First-principles data

| crystal | space group | case | method | remark | conduction-band effective mass [m_e] | lab value |
|---|---|---|---|---|---|---|
| KLaSn2O6 | I-42m | -1% biaxial strain in the (001) plane | DFT-PBEsol | - | 0.33 | - |
| BaTl2Se2O8 | R-3m | - | hybrid DFT (HSE06) | - | 0.90 | - |
| MgLa2Te4 | R-3m | - | r2SCAN+D3(BJ) | - | 0.55 | - |
| strontium metatantalate (SrTa2O6) | P4/mmm | - | MN12-L | doubtful | 0.43 | - |
| C10H12N2Te4 | P-1 | - | HSE06+D3(BJ) | doubtful | 2.25 | - |
| CuAgIn2S3Te | Cm | - | hybrid DFT (HSE06) | - | 0.13 | - |
| Cs6GaBAs4 | C2 | - | r2SCAN+D3(BJ) | - | 0.37 | - |
| LaAsO4 | I41/a | on the lattice of LaSbO4 | DFT (r2SCAN) | - | 0.67 | - |
| C3H5N3O8 | Cmc21 | under an applied pressure of 8 GPa | r2SCAN+D3(BJ) | doubtful | 6.52 | - |
| zinc aluminum selenide (ZnAl2Se4) | R-3m | - | HSE06+D3 | doubtful | 0.38 | - |
| R-phase bismuth iron oxide | - | biaxial ε_∥ = -1%, (11-20) plane | DFT (r2SCAN) | - | 3.32 | - |
| La4Ti3O12 | R-3 | biaxial ε_∥ = -2%, (11-20) plane | DFT (r2SCAN) | - | 1.44 | - |
| PtGeO | Pca21 | - | DFT (r2SCAN) | - | 0.28 | - |
| B-ditantalum pentoxide | - | biaxial ε_∥ = +2%, (100) plane | BEEF-vdW | - | 1.35 | - |
| AuAl3In2Se8 | P-4 | - | DFT-PBEsol | - | 0.14 | - |
| C7H10Se5 | P1 | - | rVV10 | doubtful | 3.49 | - |
| gamma-TaNO | - | sheared by +0.75% between the [100] and [010] axes | DFT (r2SCAN) | doubtful | 1.19 | - |
| potassium metatantalate (KTaO3) | Pnma | under an applied pressure of 3 GPa | DFT (r2SCAN) | - | 0.96 | KTaO3 (perovskite, Pm-3m) at ambient pressure: electron mass = 0.69 m_e |
| NaMg2AlSeS3 | Cm | biaxial ε_∥ = -2%, (010) plane | DFT-PBEsol | - | 0.25 | - |
| C6H3Cl3 | C2/c | under an applied pressure of 3 GPa | HSEsol | - | 2.38 | - |
| Pb2CdSnS4 | R-3m | - | DFT (r2SCAN) | doubtful | 0.19 | - |
| C4H8N3O4As | P1 | under an applied pressure of 0.5 GPa | rev-vdW-DF2 | doubtful | 4.71 | - |
| Al4As3Sb | I212121 | - | r2SCAN+rVV10 | - | 0.32 | - |
| BaCuTeF | P4/nmm | - | DFT (LDA) | - | 0.32 | - |